Simulation summary

Within r2SCAN, In2MnZnF6 [Fm-3m] (-1% biaxial strain in the (110) plane) (remark: without LO-TO splitting) is found to have a highest optical phonon frequency at Γ of 479 1/cm.

Within HSE06, orthorhombic Sc2TiN [No. 71] (remark: doubtful: it includes the strain energy of another functional's geometry) is found to have a ΔHf of -1.02 eV atom⁻¹.